## CrNTi in P4/nmm
DFT-HSE06 results
single-crystal elastic constant C33: 431.6 GPa
single-crystal elastic constant C44: 155.0 GPa
Poisson's ratio from the Hill-averaged bulk and shear moduli: 0.263
longitudinal wave velocity of the polycrystalline aggregate: 9.060 km/s
transverse acoustic velocity vT in polycrystalline form: 5.140 km/s
θD from the mean sound velocity: 787.5 K

## LiAgCl2 in I-42d
DFT-PBEsol results
θD from the mean sound velocity: 138.6 K

## CuO4Pb2 in I4/mmm
DFT-r2SCAN results
lowest zone-center optical phonon frequency (negative if imaginary): -56.75 cm-1

## CeFeGe3 in I4mm, +2% [001] uniaxial strain
DFT-HSE06 results
mean atomic volume: 17.7 Å³ per atom

## CoNi2 in I4/mmm, (001)-plane biaxial strain: +0.5%
EAM (force field) results
lowest zone-center optical phonon frequency (negative if imaginary): 149.6 cm-1

## Cd2S7Zn5 in R3m
PET-MAD-S 1.6 (machine-learned potential) results
lowest zone-center optical phonon frequency (negative if imaginary): 27.16 cm-1
Tr(κL)/3 at 300 K: 8.536 W/(m·K)
phonon thermal conductivity κph in the plane normal to c at 300 K: 9.869 W/(m·K)
c-axis lattice thermal conductivity at 300 K: 5.871 W/(m·K)
isotopically pure lattice thermal conductivity κ_pure at 300 K, averaged over x, y and z: 8.945 W/(m·K)

## Cd2Rb2S4Sr in C2/m, (001) biaxial strain, ε∥ = +2%, ε⊥ = 0
r2SCAN+D3(BJ) results
total energy per atom referenced to zero strain: 5.244 meV atom⁻¹
average in-plane normal stress (+ tensile, − compressive): 1.421 GPa

## CuGaPd2 in P4/mmm
DFT-r2SCAN results
enthalpy of formation: -0.48 eV per atom

## SrAgO2 in C2/m, +1.2% uniaxial strain along [001]
r2SCAN+D3(BJ) results
mean atomic volume: 15.3 Å³ per atom

## Pb2S5SeZr in P3m1
DFT (LDA) results
mean atomic volume: 22.7 Å³ per atom

## Cs5P2Rb in P3m1
DFT-PBEsol results
enthalpy of formation: -0.18 eV per atom

## F4La3Te4Y in P2/m
DFT-r2SCAN results
mean atomic volume: 27.5 Å³ per atom